compound; symmetry; method; result
rhombohedral Sc2CSb; R-3m; DFT (r2SCAN); "Sc 3d electron count per atom (filled states) 1.8; C 2p electron count per atom (filled states) 3.5; C 2p-band center vs. EF (occupied states) -2.29 eV; Sb 5s electron count per atom (filled states) 1.7; Sb 5s-band center vs. EF (occupied states) -9.69 eV; Sb 5p electron count per atom (filled states) 3.6"
tetragonal CoPt9Sn2; P4/mmm; DFT (r2SCAN); "Sn 5p electron count per atom (filled states) 2.5; Sn 5p-band center vs. EF (occupied states) -5.33 eV"